crystal; method; remark; result
cyclo[C(C(C)(CH₃))CHCC(CH₂)CHCH](ads) + O(ads) → cyclo[C(C(C)(CH₃))CCC(CH₂)CHCH](ads) + OH(ads) on Ru(0001); harmonic transition-state theory on RPBE//rev-vdW-DF2; the barrier may be too low, as DFT didn't follow the whole path; "log₁₀(k_1/s⁻¹), forward step, per site with θ = 1 for each adsorbed reactant, T = 200 °C -5.4; log₁₀(k_1/s⁻¹), forward step, per site with θ = 1 for each adsorbed reactant, T = 300 °C -2.1; log₁₀(k_1/s⁻¹), forward step, per site with θ = 1 for each adsorbed reactant, T = 400 °C 0.3; log10 of the site-normalized backward rate constant in s⁻¹ at unit coverages, 300 °C 2.4"
*CH₃CH₂CH₂CH₃ → *CH₃CH₂CH₂CH₂ + *H over Mo(110); harmonic transition-state theory on optB88-vdW//rev-vdW-DF2; the same calculation in rev-vdW-DF2 missed its lab check on barriers; "log10 k_fwd (s⁻¹) at 200 °C 4.8; log10 k_fwd (s⁻¹) at 300 °C 6.1; log10 k_fwd (s⁻¹) at 400 °C 7.0; log10 of the site-normalized backward rate constant in s⁻¹ at unit coverages, 300 °C 1.2; log10 of the reaction probability per incident gas molecule at 300 °C -4.7"
surface reaction cyclo[C(CH₂CH₃)(O)CHCHCHCH](ads) → EtCp(ads) + O(ads) on Rh(211); harmonic transition-state theory on rev-vdW-DF2; this method missed its lab check on barriers; "log10 k_fwd (s⁻¹) at 200 °C 8.5; log10 k_fwd (s⁻¹) at 300 °C 9.3; log10 k_fwd (s⁻¹) at 400 °C 9.9; log10 of the site-normalized backward rate constant in s⁻¹ at unit coverages, 300 °C -0.4"